Calculations on a Cl atom (bonded to 2 In of the surface) of reacted ZrCl4 (split into Cl3Zr (on In and O) and Cl (on In)) on bare (111) surface of cubic bixbyite In2O3 (areal coverage of 0.56 per square nanometer) with r2SCAN on r2SCAN+rVV10 geometries (remark: other products may be lower) yield a Bader charge of Cl (ground state) of -0.66 e, a Bader charge of Cl (with the core hole, counting its charge) of 0.02 e and an adsorbate's gain of Bader electrons with the core hole (which overstates the charge transfer) of 0.27.
Calculations on a Cl atom (in ClMoO2; bonded to Mo) of reacted MoO2Cl2 (split into ClMoO2 (on Si) and Cl (on Si)) on bare Si(111), with adatoms and rest atoms (2×2) (coverage 0.65 per nm²) with r2SCAN on r2SCAN+rVV10 geometries (remark: the real surface's full reconstruction is left out; other products may be lower) yield a Bader charge of Cl (ground state) of -0.52 e, a Bader charge of Cl (with the core hole, counting its charge) of 0.06 e and an adsorbate's gain of Bader electrons with the core hole (which overstates the charge transfer) of 0.47.
With r2SCAN, we obtain for one Cl atom captured by the Pd monovacancy in palladium silicide (P-62m) (lowest inequivalent Pd site, Cl nearest neighbours: 6 Pd, 5 Si, host Si off its lattice sites) a Bader charge of Cl of -0.54 e and a Bader volume of Cl of 18.4 Å³.
Calculations on one Cl atom captured by the Ru monovacancy in Ru-Ti compound RuTi (Pm-3m) (chlorine with 4 Ti and 1 Ru in its coordination shell) with r2SCAN yield a Bader charge of Cl of -0.91 e and a Bader volume of Cl of 15.8 Å³.